Simulation summary

hexagonal SnAl$_{5}$Ba$_{5}$ [#187], cadmium substitutional on tin, on 1 of 4 sublattice sites
functional: DFT (r2SCAN)
substitutional energy: 1.78 eV

monoclinic Sn$_{2}$Sr$_{5}$(001) slab [#15], slab thickness = 8.4 Å
functional: hybrid DFT (HSE06)
remark: doubtful: this k-mesh is coarse for a metal
E$_{vac}$ − E$_{CBM}$: 2.69 eV

scheelite-type scandium vanadate(001) slab, slab thickness = 13.2 Å
functional: vdW-DF-cx
ionization energy: 7.88 eV

monoclinic PtSn$_{2}$Hf$_{2}$Se$_{10}$ [#8]
functional: rVV10
hole effective mass m$_{h}$* harmonically averaged over directions: 0.344 m₀
G$_{Hill}$: 16.35 GPa
modulus of elasticity (Hill average): 42.33 GPa
Voigt-Reuss-Hill Poisson ratio ν$_{VRH}$: 0.295

Pd2AuIn [P4/mmm], neutral H interstitial, 32-atom cell
functional: DFT (r2SCAN)
density of states within about 0.4 eV of the Fermi energy: 0.200 states/eV per atom

orthorhombic ZnSr$_{2}$Sb$_{2}$ [#72], tellurium substitutional on antimony, on 1 of 12 sublattice sites
functional: MACE-MPA-0 (machine-learned potential)
substitutional energy: -0.72 eV

cubic AgPtZrMg [#216]
functional: EAM (force field)
V/N: 18.6 Å3/atom

Zr2N [P-3m1]
functional: DFT (LDA)
density of states within about 0.4 eV of the Fermi energy: 0.819 states/eV per atom

rhombohedral Cu$_{5}$NiPt$_{2}$(11$\bar{2}$0) slab [#160], slab thickness = 6.6 Å
functional: DFT (r2SCAN)
density of states within about 0.2 eV of the Fermi energy: 0.513 states/eV per atom
maximum site-projected spin moment: 1.156 μB

tetragonal Al$_{5}$Pd$_{4}$Mn(110) slab [#123], slab thickness = 4.3 Å
functional: SevenNet-0 (machine-learned potential)
specific surface energy: 1.31 J/m2

orthorhombic Y$_{4}$AsSe$_{3}$ [#65], iodine substitutional on selenium (site 1 of 2), on 1 of 12 sublattice sites
functional: SCAN+rVV10
remark: doubtful: it includes the strain energy of another functional's geometry
substitutional energy: 2.36 eV

rhombohedral GeSi$_{3}$C [#166], neutral silicon-on-carbon antisite defect, 40-atom supercell, elemental reference states
functional: MS0
remark: doubtful: it includes the strain energy of another functional's geometry
formation energy: -2.02 eV